Calculated properties

formula; system; functional; remark; (+1/-1) defect level below the bottom of the conduction band [eV]
one F atom replacing one O atom in a-InGaZnO4 at a reduced density of 4.75 g/cm³; at the oxygen site bound to gallium at 1.86 and 1.89 Å and to indium at 2.23 Å before defect formation; hybrid DFT (HSE06); "a learned potential made the glass; not checked against measurements; one site in one model"; -0.40